Calculated properties

## (20-1)-oriented Sn2Ba5O9 surface (space group C2), another cut
DFT (r2SCAN) results
remark: may be polar
surface energy per unit area: 0.76 J m-2